{"formula": "barium trisulfide", "sg": "P-42_1m", "case": "-2% (110) biaxial strain", "xc": "PBEsol", "strain component in the direction normal to (110) [%]": 0.881}